Compound; Method; Remark; ΔH_r(T = 298 K) [kJ/mol]
gas-phase silylation reaction BBr₃ + Si₂H₆ → BBr₂SiH₃ + SiH₃Br; r²SCAN-D4//ωB97X-D3(BJ); not checked against measurements; -4.7